With DFT-r2SCAN, we obtain for V$_3$Rh$_2$Pt intermetallic (P4/mmm) a net spin moment (with spin-orbit coupling) of 0.26 μB per formula unit.